Computed values

Calculations on an O vacancy near the SiO2-on-Si(001) interface after H addition to the defect (5.3 Å into the amorphous SiO2 from interface 1) with HISS (remark: one site in one model; one charge is only metastable; the same calculation in HSE06 missed its lab check) yield an Et − Ev (0/-1), Si of 1.72 eV. Calculations on a vacancy on the Si site near the interface of the HfO2/SiO2 layers on Si(001) (4.4 Å into the Si from interface 1, the upper (001) face of Si against SiO2, at a site bonded to 4 Si) with TASK (remark: one site in one model; one charge is only metastable; a nearby site is lower; a lower state of another sort isn't counted; a broken-symmetry spin state; the same calculation in HSE06 missed its lab check) yield an Et − Ev (+1/0), Si of -0.10 eV.